With r2SCAN, we obtain for In$_3$IrLa$_3$Ge$_2$ (space group P$\bar{6}$2m) an absorption of a small sphere in water (400 to 700 nm) of 10 μm²/μm³ and an absorption of a small sphere in water (700 to 1350 nm) of 3.0 μm²/μm³.
With r2SCAN, we obtain for PdMo$_2$Ta$_3$ (space group P4/mmm) an absorption of a small sphere in water (400 to 700 nm) of 11 μm²/μm³ and an absorption of a small sphere in water (700 to 1350 nm) of 3.6 μm²/μm³.
With r2SCAN, we obtain for CaIrPdGe2 (space group I-4m2) an absorption of a small sphere in water (400 to 700 nm) of 23 μm²/μm³ and an absorption of a small sphere in water (700 to 1350 nm) of 6.5 μm²/μm³.
With r2SCAN, we obtain for PdCuP (space group F-43m) an absorption of a small sphere in water (400 to 700 nm) of 40 μm²/μm³ and an absorption of a small sphere in water (700 to 1350 nm) of 1.3 μm²/μm³.
With r2SCAN, we obtain for Mg$_3$Y$_2$Ca (space group P4/mmm) an absorption of a small sphere in water (400 to 700 nm) of 24 μm²/μm³ and an absorption of a small sphere in water (700 to 1350 nm) of 8.1 μm²/μm³.
Calculations on Co$_2$TbB$_2$ (space group I4/mmm) with r2SCAN yield an absorption of a small sphere in water (400 to 700 nm) of 20 μm²/μm³ and an absorption of a small sphere in water (700 to 1350 nm) of 5.9 μm²/μm³.
Calculations on Al$_2$Pd$_6$Ti (space group C2/m) with r2SCAN yield an absorption of a small sphere in water (400 to 700 nm) of 16 μm²/μm³ and an absorption of a small sphere in water (700 to 1350 nm) of 4.4 μm²/μm³.
Calculations on CaCu2Au10 (space group Fmmm) with r2SCAN yield an absorption of a small sphere in water (400 to 700 nm) of 26 μm²/μm³ and an absorption of a small sphere in water (700 to 1350 nm) of 3.0 μm²/μm³.
With r2SCAN, we obtain for CaPt2Si4 (space group Pnma) an absorption of a small sphere in water (400 to 700 nm) of 9.9 μm²/μm³ and an absorption of a small sphere in water (700 to 1350 nm) of 4.3 μm²/μm³.
With r2SCAN, we obtain for Sn$_3$Y$_5$ (space group P6$_3$/mcm) an absorption of a small sphere in water (400 to 700 nm) of 17 μm²/μm³ and an absorption of a small sphere in water (700 to 1350 nm) of 4.5 μm²/μm³.
With r2SCAN, we obtain for MgAg2Ga4 (space group Imm2) an absorption of a small sphere in water (400 to 700 nm) of 9.7 μm²/μm³ and an absorption of a small sphere in water (700 to 1350 nm) of 1.9 μm²/μm³.
Calculations on Al$_4$Pt$_2$Ru (space group R$\bar{3}$m) with r2SCAN yield an absorption of a small sphere in water (400 to 700 nm) of 18 μm²/μm³ and an absorption of a small sphere in water (700 to 1350 nm) of 8.1 μm²/μm³.
With r2SCAN, we obtain for Ta$_5$Ge$_3$ (space group I4/mcm) an absorption of a small sphere in water (400 to 700 nm) of 14 μm²/μm³ and an absorption of a small sphere in water (700 to 1350 nm) of 5.4 μm²/μm³.
With r2SCAN, we obtain for Zr$_3$CTe$_3$ (space group P2$_1$/m) an absorption of a small sphere in water (400 to 700 nm) of 13 μm²/μm³ and an absorption of a small sphere in water (700 to 1350 nm) of 6.2 μm²/μm³.
Calculations on Au$_2$CuHf (space group Pmmn) with r2SCAN yield an absorption of a small sphere in water (400 to 700 nm) of 19 μm²/μm³ and an absorption of a small sphere in water (700 to 1350 nm) of 5.5 μm²/μm³.
Calculations on YLa$_2$ (space group R$\bar{3}$m) with r2SCAN yield an absorption of a small sphere in water (400 to 700 nm) of 17 μm²/μm³ and an absorption of a small sphere in water (700 to 1350 nm) of 3.8 μm²/μm³.
With r2SCAN, we obtain for AuCaSi (space group P$\bar{6}$m2) an absorption of a small sphere in water (400 to 700 nm) of 26 μm²/μm³ and an absorption of a small sphere in water (700 to 1350 nm) of 11 μm²/μm³.
Calculations on Y12Pd6Al (space group Im-3) with r2SCAN yield an absorption of a small sphere in water (400 to 700 nm) of 22 μm²/μm³ and an absorption of a small sphere in water (700 to 1350 nm) of 5.1 μm²/μm³.
With r2SCAN, we obtain for AuNi$_2$Ge$_4$ (space group R$\bar{3}$m) an absorption of a small sphere in water (400 to 700 nm) of 11 μm²/μm³ and an absorption of a small sphere in water (700 to 1350 nm) of 4.1 μm²/μm³.
Calculations on AuRuLa$_2$C (space group P4/mmm) with r2SCAN yield an absorption of a small sphere in water (400 to 700 nm) of 25 μm²/μm³ and an absorption of a small sphere in water (700 to 1350 nm) of 4.9 μm²/μm³.
Calculations on Nb$_3$C$_2$P (space group P6$_3$/mmc) with r2SCAN yield an absorption of a small sphere in water (400 to 700 nm) of 15 μm²/μm³ and an absorption of a small sphere in water (700 to 1350 nm) of 3.7 μm²/μm³.
Calculations on RhCuTe$_4$ (space group P2/m) with r2SCAN+rVV10 yield an absorption of a small sphere in water (400 to 700 nm) of 16 μm²/μm³ and an absorption of a small sphere in water (700 to 1350 nm) of 4.0 μm²/μm³.
Calculations on AlCa$_2$SrO (space group P4/mmm) with r2SCAN yield an absorption of a small sphere in water (400 to 700 nm) of 18 μm²/μm³ and an absorption of a small sphere in water (700 to 1350 nm) of 13 μm²/μm³.
Calculations on InSr$_2$SbP (space group P2$_1$/m) with r2SCAN+rVV10 yield an absorption of a small sphere in water (400 to 700 nm) of 10 μm²/μm³ and an absorption of a small sphere in water (700 to 1350 nm) of 3.9 μm²/μm³.
With r2SCAN, we obtain for Ga$_5$Ru$_6$Mo (space group Immm) an absorption of a small sphere in water (400 to 700 nm) of 9.4 μm²/μm³ and an absorption of a small sphere in water (700 to 1350 nm) of 5.0 μm²/μm³.
Calculations on Co2Pd (space group Fd-3m) with r2SCAN yield an absorption of a small sphere in water (400 to 700 nm) of 12 μm²/μm³ and an absorption of a small sphere in water (700 to 1350 nm) of 5.9 μm²/μm³.
Calculations on AuAgPdCa (space group I$\bar{4}$m2) with r2SCAN yield an absorption of a small sphere in water (400 to 700 nm) of 24 μm²/μm³ and an absorption of a small sphere in water (700 to 1350 nm) of 5.8 μm²/μm³.
Calculations on Ti2Mn2CoIrGe2 (space group P-4m2) with r2SCAN yield an absorption of a small sphere in water (400 to 700 nm) of 5.6 μm²/μm³ and an absorption of a small sphere in water (700 to 1350 nm) of 1.2 μm²/μm³.
With r2SCAN, we obtain for La2RhGa7 (space group P-4m2) an absorption of a small sphere in water (400 to 700 nm) of 13 μm²/μm³ and an absorption of a small sphere in water (700 to 1350 nm) of 3.8 μm²/μm³.
With r2SCAN, we obtain for Ga$_4$AuY (space group Cmcm) an absorption of a small sphere in water (400 to 700 nm) of 11 μm²/μm³ and an absorption of a small sphere in water (700 to 1350 nm) of 3.4 μm²/μm³.
Calculations on Ga$_5$Cu$_6$Sr$_3$ (space group Immm) with r2SCAN yield an absorption of a small sphere in water (400 to 700 nm) of 25 μm²/μm³ and an absorption of a small sphere in water (700 to 1350 nm) of 5.2 μm²/μm³.
Calculations on SnInNb$_6$ (space group Pm$\bar{3}$) with r2SCAN yield an absorption of a small sphere in water (400 to 700 nm) of 11 μm²/μm³ and an absorption of a small sphere in water (700 to 1350 nm) of 4.4 μm²/μm³.